DFT results

## SrGeF₆ (P4₂/m)
r²SCAN results
hole polaron level depth (ε_pol − E_VBM): 4.97 eV
energy gain upon hole self-trapping: 2.01 eV

## K₁₉BaO(CN₂)₈F₃ (Cm)
r2SCAN+rVV10 results
hole polaron level depth (ε_pol − E_VBM): 1.60 eV
energy gain upon hole self-trapping: 0.77 eV